Calculated properties

Crystal  Space group  Case  Theory  Remark  Result
decomposition of surface-bound CH2CHC(O)CHC to surface-bound CHCHC(O)CHC and hydrogen adatom on Ru(0001)  -  -  optB88-vdW//rev-vdW-DF2  not checked against measurements  ΔrE for separately adsorbed species -0.10 eV
β-Si3N4  P63/m  interstitial O, in its lowest form at each charge  DD-r2SCAN  a doubtful state; not checked against measurements  ΔV_rel (q = -2, EF = EV) 3.7 Å³; relaxation volume in charge state -2 with the Fermi level at the conduction band minimum -0.8 Å³; formation energy shift per percent of tensile biaxial (001) strain, q = -2, at EF = EV -141 meV/%; minimum ∂E_form/∂ε over orientations, uniaxial tension along [100] with lateral relaxation, charge state -2, Fermi level at Ev -148 meV/%; upper limit over orientations of the formation energy vs. tensile strain slope, uniaxial stress along [100], charge -2, Fermi energy at the valence band edge 73 meV/%
theta-tantalum(III) nitride  -  Ge substitutional on Ta  r2SCAN meta-GGA  not checked against measurements  lowest principal elastic dipole moment (positive sign: defect expands the lattice) -0.7 eV; median of the three elastic dipole tensor eigenvalues (positive when the crystal tends to expand) -0.7 eV; highest principal component of the elastic dipole tensor, P_max (positive for expansion of the host) 8.8 eV
aluminium nitride  -  B substitutional on Al, Δμi = 0 for all elements, relative to the elemental phases  rev-vdW-DF2 with HSE06 band edges  not checked against measurements  midgap formation energy 2.09 eV; stable charge state q at midgap EF 0.00 e
*WF5 → *WF4 + *F on t-WSi2(112) (tetragonal phase, Si-terminated)  -  -  optB88-vdW//rev-vdW-DF2  the same calculation in rev-vdW-DF2 missed its lab check; further bonds break past the saddle  forward barrier Ea,fwd, referenced to the adsorbed reactant 0.06 eV
gas-phase electron–SiH3(OH) collision process yielding the SiH2(OH)⁺ fragment ion, a neutral H atom and 2 free electrons  -  -  ωB97M-V//ωB97X-D3(BJ)  not checked against measurements  thermochemical threshold at 0 K 11.12 eV
gas-phase dissociative ionization e⁻ + AsMe2(iPr) → AsMe(iPr)⁺ + CH3 + 2 e⁻  -  -  r2SCAN-D4//ωB97X-D3(BJ)  not checked against measurements  thermochemical threshold at 0 K 9.94 eV
polar orthorhombic (Pca21) Hf0.5Zr0.5O2 with Lu on 6.25% of the cation sites and compensating vacancies on 1.56% of the O sites  -  zero stress, one Hf15Zr15Lu2O63 SQS supercell, coherent switching path through the t-phase  r2SCAN+rVV10  this method missed its lab check; real films switch at far lower fields  intrinsic switching field from the maximum slope of the energy path, forward 11.0 MV/cm; backward intrinsic coercive field (maximum-slope estimate from the switching path) 9.6 MV/cm
reaction Ir(C2H4)2(acac)(g) + 3/2 N2H4(g) → Ir(s) + 2 C2H4(g) + 3 HCN(g) + 2 CO(g) + 5 H2(g)  -  acac: acetylacetonate  rev-vdW-DF2  this method missed its lab check, putting depositions too far uphill  reaction energy (electronic) 6.48 eV; ΔG_rxn (200 °C, each gas at 1 bar) -1.55 eV; ΔG_rxn (300 °C, each gas at 1 bar) -2.91 eV; ΔG_rxn (400 °C, each gas at 1 bar) -4.27 eV
breaking of the Si-O bond in a cluster model of SiO2, Si(OSiH3)F2-OSiH3, on reaction with HF in the aqueous phase  -  3 added explicit waters, c(etchant) = 1 mol/L, associative path instead of the lowest path located  r2SCAN-D4/SMD//B3LYP-D4  this method missed its lab check  Δ‡G at 25 °C (greatest increase from the reactants or any preceding local minimum) 50.0 kJ mol⁻¹
amorphous SiO2 with 4.1 OH per 100 Å² of surface  -  MoO2Cl2 adsorbed on a full inhibitor layer of acetylacetone (enol) (bound by Hacac → C5H7O2* + H*; 0.7 per nm²), 1.45 nm² of surface per supercell  HSE06-D3(BJ)//r2SCAN+rVV10  not checked against measurements; one patch of a glass that a learned potential made; the slab has a lower form  adsorption energy for molecular (undissociated) adsorption, negative if favorable -1.08 eV
gas-phase reaction InBr3(CO) → InBr3 + CO  -  -  PBE0-D3(BJ)  -  d(In-C) to the leaving ligand in the reactant 2.613 Å; summed Wiberg-Mayer bond order to the departing ligand 0.32; reciprocal of the compliance constant of the bond that breaks 19 N/m; Bader charge of the leaving ligand in the reactant 0.05 e; non-ZPE-corrected dissociation energy to fragments in their unrelaxed geometries 36 kJ mol⁻¹
non-crystalline InGaZnO4 formed by cooling at 3 kelvin per picosecond  -  In atom (bonded to 5 O at 2.08 to 2.24 Å), defect-free, melt-quenched sample 1  r2SCAN meta-GGA  such values missed their lab check, which had only other elements; a learned potential made the glass  ¹¹⁵In nuclear quadrupole coupling constant (C_Q) 405 MHz; quadrupolar asymmetry 0.24
CsCl-type LaAg  -  crystal structure from r2SCAN  r2SCAN + spin-orbit coupling  the lattice has imaginary phonons at 295 K in one or more functionals  Sharvin conductance per unit area through the (001) plane 0.572 ×10¹⁵ S/m²; Sharvin conductance per unit area through the (110) plane 0.615 ×10¹⁵ S/m²; Sharvin conductance per unit area through the (111) plane 0.644 ×10¹⁵ S/m²
bare copper(111)  -  tetrakis(dimethylamido)hafnium adsorbed on a full inhibitor layer of CF3COOH (bound by CF3COOH → C2O2F3* + ½ H2; 6.1 per nm²), less one molecule per cell,, 1.48 nm² of surface per supercell  r2SCAN+rVV10  -  d_min(Hf_molecule–F_inhibitor) 2.56 Å; precursor Hf height relative to the top of the undisturbed layer (highest heavy atom) 1.3 Å; net Bader charge of the adsorbed molecule 0.66 e
amorphous indium gallium zinc oxide with an atomic ratio of In:Ga:Zn = 2:1:1  -  O atom (neighbours Ga at 1.84 Å (which has 4 O), In at 2.13 Å (6 O), In at 2.19 Å (6 O); 2.58 Å from the defect) at interstitial H (charge -1; as H on metal; nearest metals In at 1.8 Å, Ga at 2.6 Å, Zn at 2.7 Å, Zn at 2.7 Å and In at 2.7 Å)  r2SCAN ΔSCF  not checked against measurements; a learned potential made the glass; usually not the lowest form at this charge; includes a lasting rearrangement of the glass; without the cell's charged background, about 0.2 eV higher per unit of positive charge  EB(O 1s) − ⟨EB(O 1s, defect-free film)⟩ -0.59 eV
reaction Rh(cyclo[CH2CHCHCHCHCH])(MeCp)* → Rh(MeCp)* + cyclo[CH2CHCHCHCHCH]* on Rh(211)  -  -  rev-vdW-DF2  this method puts whole depositions too far uphill; a bond is so stretched that an adsorbate may be little more than its pieces  ΔrE for separately adsorbed species -0.36 eV
the reaction Al(CH3)3* → Al(CH3)2* + CH3* on Al/Ni-terminated NiAl(110) precovered with 2.4 acac per nm²  -  1.64 nm² cell, acac: acetylacetonate  rev-vdW-DF2  this method missed its lab check on clean surfaces' barriers; the clean surface's cell may differ in width  ETS(covered) − ETS(clean), both relative to the gas phase 0.45 eV
gallium mononitride  -  vacancy on the N sublattice neighboring a Sc substitutional on Ga, net spin moment: 0 μB for charge +1, 1 μB for charge 0  HSE06 hybrid DFT  such values missed their lab check  E(q = +1, Req of q = 0) − E(q = +1, Req of q = +1) 0.65 eV; mean number of phonons emitted (Huang–Rhys factor) on relaxing in charge state +1 from the charge 0 geometry 20; effective phonon frequency ħΩ for charge state +1 in the +1/0 configuration coordinate diagram 28 meV; E(q = 0, Req of q = +1) − E(q = 0, Req of q = 0) 0.64 eV; mean number of phonons emitted (Huang–Rhys factor) on relaxing in charge state 0 from the charge +1 geometry 19; effective phonon frequency ħΩ for charge state 0 in the +1/0 configuration coordinate diagram 29 meV
reaction cyclo[CCCHCHCH]* → CHCHCHCC* on Ni/Si-terminated NiSi(111) precovered with 13.0 Si per nm²  -  slab area 1.16 × 10⁻¹⁴ cm² per cell  harmonic transition-state theory on optB88-vdW//rev-vdW-DF2  the same calculation in rev-vdW-DF2 missed its lab check on clean surfaces' barriers; the surface itself rearranges  log10 of the forward rate coefficient in s⁻¹ at 200 °C -8.2; log10 of the forward rate coefficient in s⁻¹ at 300 °C -4.5; log10 of the forward rate coefficient in s⁻¹ at 400 °C -1.9; 300 °C reverse rate constant, log10(k/s⁻¹) 4.0
otherwise Cl-covered Si(001)-2×1 with rebonded SB steps  -  reaction CH3* + H* → CH4(g) (recombinative desorption) at two neighbouring rebonded atoms at a step's foot (Si-CH3 and Si-H), 4.73 nm² cell  HSE06-D3(BJ)//r2SCAN+rVV10 with a CCSD(T) cluster correction  r2SCAN+rVV10 missed its lab check on barriers; a state with two lone dangling bonds may have a lower, spin-polarized form  reaction barrier 3.30 eV
aqueous cleavage of the Si-O bond of SiF2-O in the ring SiF2O(SiH2O)3 (a cluster model of SiO2) by acid hydrolysis with H3O⁺  -  3 additional explicit water molecules, 1 M etchant, associative mechanism  ωB97M-V/SMD//B3LYP-D4  this method missed its lab check; probably too high, as the hydronium must stay beside the bond  gas-phase electronic contribution to the activation free energy at 25 °C 86.9 kJ mol⁻¹; implicit-solvent correction to the activation free energy at 25 °C -80.0 kJ mol⁻¹; contribution of the zero-point energy change to the free energy of activation at 25 °C 7.2 kJ mol⁻¹; ΔH_therm contribution to ΔG‡(25 °C) -8.2 kJ mol⁻¹; entropic contribution (−TΔS‡) to the Gibbs free energy of activation at 25 °C 74.4 kJ mol⁻¹
Al_Ru at the Σ5 (310)[001] STGB of CsCl-type RuAl  -  antisite on the Ru sublattice, 0.6 Å from the boundary plane, areal density 1/0.84 nm⁻²  r2SCAN meta-GGA  not checked against measurements  energy of the segregated solute minus that of the solute on a substitutional site in bulk RuAl 0.19 eV
gas-phase reaction Zn(OtBu)2 → Zn(OtBu) + OtBu  -  -  CCSD(T)//PBE0-D3(BJ)  not checked against measurements  DH_298 (bond dissociation enthalpy) 380.7 kJ mol⁻¹
corundum (aluminum(III) oxide)  -  H in an interstitial position neighboring a F substitutional on O, charge +1, spin 1/2, about C1 symmetry, nucleus: O with 4 Al at 1.87 to 1.97 Å and 1 H at 2.06 Å, 2.06 Å from the atom with the most spin  HSE06 hybrid DFT  this charge is never the stable one  l = 1 component of the spin population in the atom's PAW sphere 0.039 electrons
intermediate in the aqueous cleavage of the Si-Si bond of Si(SiH3)2(OH)-SiH3 (a cluster model of silicon) by HF2⁻  -  6 further explicit waters, etchant at 1 mol/L, associative path; at this point: adduct  B3LYP-D4/C-PCM  -  Si-Si bond distance (bond to the leaving group) 2.452 Å; new Si–F bond length 1.881 Å; angle subtended at the central atom by the added group and the leaving group 179 °
anatase (titanium(IV) oxide)  -  migration of the Zr interstitial, path: the lowest for long-range travel, charge +4  r2SCAN meta-GGA  not checked against measurements  diffusion barrier at -1.5% volume change under isotropic (hydrostatic) strain 2.006 eV; diffusion barrier at +1.5% volume change under isotropic (hydrostatic) strain 2.109 eV; diffusion barrier at -2% equibiaxial strain in the (001) plane 1.979 eV; diffusion barrier at +2% equibiaxial strain in the (001) plane 2.113 eV; migration energy at -1% strain under uniaxial stress along [100], most favorable orientation 1.916 eV; migration energy at +1% strain under uniaxial stress along [100], most favorable orientation 1.959 eV
P21/c phase of ZrO2  -  epitaxial constraint: polar phase (011), biaxial strain -2%, orientation chosen by lowest energy for this phase  r2SCAN+rVV10  -  mean net Bader charge of Zr 2.69 e; mean net Bader charge of O -1.34 e
cubic cobalt monoaluminide  Pm-3m, cubic  free-standing (110) nanofilm (thickness 1.8 nm), thickness 9 ML, temperature 300 K, current direction [1-10]  r2SCAN on rescaled PBEsol geometries  not checked against measurements  Sharvin conductance per unit width 7.67 G₀/nm; specific ballistic conductance Gb/A 0.331 ×10¹⁵ S/m²; (G_bal/A)/(G_bal/A)_bulk 0.873; bulk-normalized conductivity (CRTA, same τ as bulk) 0.693
amorphous In-Ga-Zn oxide (In:Ga:Zn = 1:1:4)  -  interstitial H (charge 0; as H on metal; nearest metals Zn at 1.8 Å, Zn at 2.1 Å, Ga at 2.4 Å, Zn at 2.4 Å and Zn at 2.9 Å)  LAK on r2SCAN geometries  not checked against measurements; a learned potential made the glass; this form is never the stable one in HSE06  square root of the second central moment of the full EPR spectrum due to In, Ga and H hyperfine interactions 18.0 mT; rms width of the whole ESR spectrum from In, Ga and H hyperfine coupling with the dominant nucleus omitted 4.3 mT; participation ratio P of the spin distribution (~160-atom cell, whole cell = 1) 0.040
amorphous indium gallium zinc oxide with an atomic ratio of In:Ga:Zn = 4:2:3  -  O atom (neighbours Zn at 2.02 Å (which has 5 O), In at 2.09 Å (4 O), In at 2.32 Å (5 O), In at 2.33 Å (5 O); 2.53 Å from the defect) at an O vacancy (charge +2; the missing O was bonded to 1 In, 1 Ga and 1 Zn; nearest metals Zn at 2.1 Å, Ga at 2.4 Å, In at 2.5 Å, In at 3.0 Å and Zn at 3.0 Å), 1 eV smearing, energy calibration from the experimental ZnO peak position  r2SCAN with half a core hole  not checked against measurements; a learned potential made the glass  O K-edge σ_abs at peak 1 of 4 1.12 Mb; peak absorption cross section at the oxygen K edge (2nd peak out of 4) 0.87 Mb; O K-edge absorption cross section at the 3rd of 4 peaks 0.58 Mb; O K-edge absorption cross section at the 4th of 4 peaks 0.51 Mb
vacant Si site near the interface between a pseudomorphic Si0.75Ge0.25 layer and its Si(001) substrate  -  site with 4 bonded Si neighbours, 0.7 Å into Si from interface 1  HSE06 hybrid DFT  one site in one model; one charge is only metastable; a nearby site is lower; a lower state of another sort isn't counted; this method missed its lab check  (+1/0) charge transition level above the Si VBM 0.18 eV; energy from the +1/0 defect level up to the conduction band minimum of silicon 0.95 eV